{"compound": "AlEt3 adsorbed on Mo(110), with half a layer of O in threefold hollows (2×1)", "system": "molecular adsorption, coverage 0.89 nm⁻²", "method": "r²SCAN+rVV10", "remark": "at best metastable, as a reacted form is lower in r2SCAN+rVV10", "d_min(C_ads-Mo_surf) [Å]": 2.57, "d_min(H_ads-Mo_surf) [Å]": 2.01, "d_min(Al_ads-O_surf) [Å]": 1.86, "maximum adsorption-induced Al–C bond length change [Å]": 0.102, "maximum adsorption-induced C–H bond length change [Å]": 0.044}